According to PBEsol, GdCuO$_{2}$ (R$\bar{3}$m, no. 166) has a bulk modulus B of 123 GPa.
At the PET-OMat-S (machine-learned potential) level, HfZr2Fe4Co5 (P1) shows a bulk modulus B of 126 GPa.
At the r2SCAN level, Zr$_{2}$CoPt (Pmc2$_{1}$, no. 26) shows a bulk modulus B of 162 GPa.
At the MACE-MPA-0 (machine-learned potential) level, GeCr$_{2}$VSe$_{6}$ (R3, no. 146) shows a bulk modulus B of 57 GPa.
At the MACE-MPA-0 (machine-learned potential) level, HfTi2Ru4Al (Pmmm) shows a bulk modulus B of 216 GPa.
At the PBEsol level, TiPt$_{7}$ (I4/mmm, no. 139) shows a bulk modulus B of 275 GPa.
At the SevenNet-l3i5 (machine-learned potential) level, Cs2K2CdAs2 (R-3m) shows a bulk modulus B of 13 GPa.
At the PET-OMat-S (machine-learned potential) level, La$_{6}$RuTe$_{5}$ (C2/m, no. 12) shows a bulk modulus B of 46 GPa.